Calculated properties

| Compound | System | Method | Remark | Result |
|---|---|---|---|---|
| bare Co(0001) | surface Co atom (bonded to 9 Co, and to Ga of the adsorbate; level with the adsorbate-free surface's top heavy atom; one of 2 alike) beside intact adsorbed GaMe3, coverage 1.19 per nm² | RPBE ΔSCF on r²SCAN+rVV10 geometries | its lab check passed, but had no case like this; at best metastable, as a reacted form is lower; about the mean of a spin-split line | Co 2p3/2 binding energy shift relative to the substrate peak -0.14 eV |
| Si dangling bond backed by two O and one Si near the SiO2/Si(001) interface (model 2) | 0.9 Å into the amorphous SiO2 from interface 1, total charge 0, reaction: Si-F + H2O → Si-OH + HF | r²SCAN+rVV10 | one path at one site in one model; the products have a lower arrangement; not checked against measurements | final-state energy relative to the isolated neutral passivated site and gas-phase H2O -0.02 eV |
| clean m-HfO2(-111) | one impact of a neutral 25 eV He atom, incidence along the surface normal, lateral distance 0.80 Å to the O atom 1.2 Å below the top and 1.59 Å to the Hf atom 1.2 Å below the top, slab temperature 0 K | PBEsol on r²SCAN geometries | not checked against measurements; one trajectory, not a mean | net energy change after the He impact: relaxed slab with the He plus whatever left it at rest, minus pristine slab plus free He 1.03 eV |
| reaction Rh(EtCp)(cod)* → Rh(cod)* + (EtCp)* on Rh(111) precovered with 1.3 (EtCp) per nm² | 1.57 nm² cell, cod: 1,5-cyclooctadiene | optB88-vdW//rev-vdW-DF2 | the same calculation in rev-vdW-DF2 missed its lab check on clean surfaces' barriers; the path may rise further; only an estimate, as no saddle converged | activation energy (E_a) relative to the adsorbed reactant state 0.99 eV |
| reaction Hf(MeCp)(CH3)* → Hf(CH3)* + (MeCp)* on Si-terminated HfSi(210) (axes b < c < a) | - | rev-vdW-DF2 | this method missed its lab check | activation energy (E_a) relative to the adsorbed reactant state 2.22 eV |
| a-InGaZnO (In:Ga:Zn = 3:2:1) | O atom (bonded to 2 In and 2 Ga; 2.87 Å from the defect) at an O vacancy holding one H (charge -1; as H on metal; the missing O was bonded to 1 In, 1 Ga and 2 Zn; nearest metals Ga at 1.8 Å, Zn at 1.8 Å, In at 2.4 Å, Zn at 2.4 Å and Ga at 2.6 Å) | r²SCAN | not checked against measurements; a learned potential made the glass; it may ionize in a larger cell; metals trap two of the electrons, and in HSE06 such forms are almost never as stable as charge +1; without the cell's charged background, about 0.2 eV higher per unit of positive charge; with the core hole its sign may differ | O 1s binding energy shift in the initial-state approximation, relative to the O mean in the pristine film 0.52 eV; initial-state O 1s core-level binding energy shift relative to the same atom in the defect-free structure -0.23 eV |
| 2H-WS2 (P63/mmc) with a substitutional Fe_W density of 7.7×10²⁰ cm⁻³ (4.17% of the W sublattice) | bulk layered crystal, periodic array of neutral dopants, at the undoped r2SCAN+rVV10 lattice, lowest competing form, site symmetry m | r²SCAN+rVV10 | not checked against measurements | energy relative to the preferred form with site symmetry -6m2 0.090 eV; mean bond distance between the iron atom and its first neighbours 2.373 angstrom; smallest first-neighbour distance around iron 2.294 angstrom; longest Fe nearest-neighbor bond length 2.556 angstrom; off-site displacement of the iron atom 0.21 angstrom; spin magnetic moment per dopant atom 2 μ_B |
| 4H-silicon carbide | B_C-S_C, 4H, charge 0, S=1/2, h-site and k-site C, nearly C1-symmetric | r²SCAN on HSE06 geometries | probably depends on the cell's size | sum of B atomic spin populations 0.00 electrons; sum of C atomic spin populations 0.27 electrons; sum of S atomic spin populations 0.02 electrons; sum of Si atomic spin populations 0.71 electrons |
| amorphous oxide of Ga and Zn in the atomic ratio 5:1 | O atom (bonded to 3 Ga; 3.09 Å from the defect) at an O vacancy with one H 2.4 Å away (charge -1; as H on metal; the missing O was bonded to 3 Ga; the metals nearest to the vacant site are Ga at 1.5 Å, Ga at 1.7 Å, Ga at 2.1 Å, Ga at 3.1 Å and Zn at 3.4 Å) | LAK on r²SCAN geometries | such values missed their lab check; a learned potential made the glass; metals trap two of the electrons | ¹⁷O NMR quadrupolar coupling parameter C_Q 3.27 MHz |
| Cl loss from adsorbed NiCl2 to give NiCl* and Cl* on the Al/Ni termination of NiAl(110) in the presence of preadsorbed Ni (22.4 atoms nm⁻²) | in-plane cell area 0.94 nm² | optB88-vdW//rev-vdW-DF2 | the same calculation in rev-vdW-DF2 missed its lab check on clean surfaces' barriers; the surface itself rearranges; the layer rearranges into a higher form than its reference, and a lower one may exist; an adsorbed state may be short-lived; the saddle has no imaginary mode on a rigid slab; the program warned about an electronic state; the saddle is mainly another motion than the bond's breaking | activation energy (E_a) relative to the adsorbed reactant state 0.35 eV |
| AlN(10-10), clean surface | band of the C-H stretch of CH3 bonded to N (the 5th highest in wavenumber of 6 such; one mode per cell) at the reacting site after the step Hf(NMe2)4 → Hf(NMe2)3* + NMe2*, in-plane cell area of 0.9 nm² | r²SCAN+rVV10 | the product may have lower forms | harmonic frequency 2896 cm^-1; 0→1 transition wavenumber (Morse oscillator estimate) 2764 cm^-1; harmonic frequency with H replaced by D 2095 cm^-1 |
| layered hexagonal (held flat) GaN with Be on 12.5% of the cation sites and Hf on 12.5% of the cation sites | stress-free, one quasi-random Ga36Be6Hf6N48 cell | r²SCAN+rVV10 | - | cell volume per cation 22.36 Å^3; c/a 1.432 |
| OH⁻-induced splitting of SiF3-Ge(SiH3)3 (SiGe model cluster) at its Si–Ge bond under aqueous conditions | 3 added explicit waters, c(etchant) = 1 mol/L, along the associative path | B3LYP-D4/C-PCM | this method missed its lab check; rough, as its top isn't a saddle; ωB97M-V's barriers for Ge and SiGe are far above those from measured etch rates | free-energy increase ΔG at 25 °C between the two states identified by ωB97M-V as setting the barrier 35.7 kJ mol⁻¹ |
| Al-Sb bond breaking by HBr(aq) in AlSb modeled as an AlCl2(H2O)-SbH2 cluster | 3 extra explicit H2O, [preassociated etchant] = 1 M, direct route, no adduct | PBE0-D3(BJ)/SMD//B3LYP-D4 | this method missed its lab check; the metal has fewer neighbors than in many solids, so may react far more easily than its film; the metal may hold too few waters; ωB97M-V's barriers on metals are below measured ones | activation free energy at 25 °C (largest rise from the reactants or any earlier minimum) 48.7 kJ mol⁻¹; log10 of the Eyring rate constant per bond (s⁻¹) at 25 °C and 1 M preassociated etchant 4.3 |
| Ru(0001) with 1 ML of H in fcc sites | C atom (bonded to 2 H, O and C; one of 3 alike) of intact adsorbed (3-aminopropyl)triethoxysilane, coverage = 0.63/nm2 | r²SCAN on r²SCAN+rVV10 geometries | at best metastable, as a reacted form is lower | Bader charge on C in the ground state 0.52 e; Bader charge on core-ionised C, counting the hole's positive charge -0.57 e; Bader electrons gained by the adsorbate upon core-hole creation (overestimates the charge transfer) 0.21; range of initial-state C 1s core-level shifts among like atoms (max − min) 0.14 eV |
| Si-site C substitution at the coincidence interface joining tetragonal MoSi2(110) to TiN(001) | solute at the most compressed of the Si sites, 1.06 nm² of interface per solute, matching 6:12 surface unit cells, rotated 1.7°, TiN at 2.7% and -3.8% strain | r²SCAN | not checked against measurements; an idealized interface, with no sites tried inside the TiN | bulk-to-segregation-site energy difference for the solute, substitutional in bulk MoSi2 as reference (negative = exothermic segregation) -0.45 eV |